Simulation summary

compound & case & functional & remark & result \\
\hline
InGaZnO4 (amorphous) & reaction Zn-O + H2O → Zn-OH + H-O of one molecule with one Zn-O bond, at one 2.05 Å bond picked for a low transition state, with the attacked Zn bonded to 4 O, and the leaving O to 2 Ga and 2 Zn at angles of 99°, 113° and 126° to the bond, before the molecule comes & r2SCAN+rVV10 & a learned potential made the glass & q_Bader(attacked Zn) 1.31 e; Bader effective charge of the departing O atom -1.29 e \\
Zn2SiO4 (amorphous) & reaction Zn-O + H2O → Zn-OH + H-O of one molecule with one Zn-O bond, at one 2.09 Å bond picked for a low product, with the attacked Zn bonded to 4 O, and the leaving O to 1 Si and 2 Zn at angles of 97° and 137° to the bond, in the product & r2SCAN+rVV10 & a learned potential made the glass; other bonds change too & q_Bader(attacked Zn) 1.34 e; Bader effective charge of the departing O atom -1.45 e; net Bader charge on the reacting molecule's O -1.26 e; AIM charge on the hydrogen atom being transferred 0.66 e \\